{"formula": "NiSeO4", "sg": "Cmcm, no. 63", "xc": "HISS", "remark": "not the ground state", "largest local magnetic moment (spin contribution) [μB]": 1.795}